Computed values

Crystal, Symmetry, Case, Functional, Remark, Result
fluorite-type AuAl2, -, "Na substitutional on Al, 12.5% Na", WC, -, density of electronic states g(E) within roughly 0.4 eV on either side of the Fermi level 0.336 states/eV per atom
BaTiO3 (0 0 1) surface, "C2/m, monoclinic", 12.1 Å film, HISS, doubtful: it includes the strain energy of another functional's geometry, surface energy 0.7 J m-2
MnP4, Cc, "Ru substituting for Mn (site 2 of 2), 1 in 8", TASK, -, net spin magnetic moment per cell 1 μB; maximum atom-resolved spin moment 1.108 μB
Ba3Sr2Sb3, "P63/mcm, hexagonal", "Y substitutional on Sr, 1 in 12", SOGGA11, -, density of electronic states g(E) within roughly 0.4 eV on either side of the Fermi level 0.552 states/eV per atom
TiTa2Ru4Al (1 1 0) surface, "P4/mmm, tetragonal", 4.4 Å film, DFT-HSE06, -, density of electronic states g(E) within roughly 0.2 eV on either side of the Fermi level 0.479 states/eV per atom
TiAu2Cu (1 1 0) surface, "P4/mmm, tetragonal", 8.4 Å film, DFT (LDA), -, density of electronic states g(E) within roughly 0.2 eV on either side of the Fermi level 0.900 states/eV per atom; spin polarisation of the electronic states near the Fermi level 3.22 %; maximum atom-resolved spin moment 0.572 μB
CaScTiPt2, "I-4m2, tetragonal", -, SevenNet-0 (machine-learned potential), -, isotropic shear modulus μ (Hill approximation) 10.73 GPa; polycrystalline Young's modulus (Hill) 30.97 GPa; stiffness matrix element C11 104.3 GPa; stiffness matrix element C12 71.25 GPa; stiffness matrix element C13 83.25 GPa; stiffness matrix element C33 152.3 GPa
La2Ni3IrGe4, "P4mm, tetragonal", "neutral antisite Ir on the Ni sublattice (5-fold site), 30-atom cell, from the pure elements", DFT-HSE06, doubtful: it includes the strain energy of another functional's geometry, ΔEf -0.5 eV
MgOsO4, -, "(010)-oriented slab, about 13 Å thick ({110} on the underlying tetragonal axes), with S for the outermost O", DFT-HSE06, doubtful: the result may have an error that comes from the set-up or the analysis, maximum atom-resolved spin moment 0.823 μB
BaAgCrTe3, "P21/m, monoclinic", -, DFT-r2SCAN, -, maximum atom-resolved spin moment 3.387 μB
Cd2Hg3Zn3Te8, "P-4, tetragonal", "Sb substitutional on Zn (site 2 of 2), 1 in 6", GAM, doubtful, substitution energy E_sub 1.3 eV
CsScMnBr6 (11-20) surface, "P312, trigonal", 13.6 Å film, DFT-HSE06, -, theoretical band gap 4.0 eV
chalcopyrite CuInTe2, -, "Fe substitutional on In, 1 in 8", DFT-r2SCAN, -, "a 6.211 angstrom; lattice parameter c 12.37 angstrom; ⟨dNN⟩ (dopant site, 4-fold coordination) 2.638 angstrom; volume change per atom -1.628 %"
Sc2NiAs, -, "(010)-oriented slab, about 9 Å thick (on the ordered crystal's own axes)", DFT-r2SCAN, "doubtful: the cells may be in different spin or electronic states, so their differences needn't come from the stated change", density of electronic states g(E) within roughly 0.2 eV on either side of the Fermi level 0.820 states/eV per atom
Ga3AlN3P, Pm, "Si substituting for N (site 1 of 3), 1 in 12", DFT-PBEsol, "doubtful: the moment doesn't fit the electron count, so bands are partly filled on this k-mesh", net spin magnetic moment per cell 0.704 μB; maximum atom-resolved spin moment 0.117 μB
Ti8In (1 0 0) surface, "I4/mmm, tetragonal", 4.4 Å film, DFT-HSE06, -, theoretical band gap 0.0 eV
1T-HfTe2, P-3m1, "Y substituting for Hf, 1 in 9", DFT-HSE06, doubtful: it includes the strain energy of another functional's geometry, substitution energy E_sub -0.8 eV
Sr2SnI6, "C2/m, monoclinic", "freestanding sheet, 1 layer", SevenNet-l3i5+D3(BJ) (machine-learned potential), -, formation energy -1.5 eV per atom
Ti2CuAl, P3m1, -, DFT-r2SCAN, -, density of electronic states g(E) within roughly 0.4 eV on either side of the Fermi level 0.859 states/eV per atom
CuAu-type NbIr, -, -, DFT-HSE06, -, density of electronic states g(E) within roughly 0.4 eV on either side of the Fermi level 0.653 states/eV per atom
Cs2ThH2S4 (1 1 0) surface, "P-1, triclinic", 13.1 Å film, r²SCAN+SOC, -, theoretical band gap 3.0 eV
Si2PN, P2/m, -, DFT-PBEsol, -, SiN–SiP mixing energy (Pnnm endmembers as reference) 232.3 meV per atom
MgTe, "P42/mnm, tetragonal", -, DFT-r2SCAN, -, a 7.794 angstrom; lattice parameter c 4.640 angstrom
Cd2Zn2TeS3, "Cm, monoclinic", -, PET-MAD-S 1.6+D3(BJ) (machine-learned potential), -, vt (polycrystal) 2.006 km s⁻¹; ΘD (elastic) 232.4 K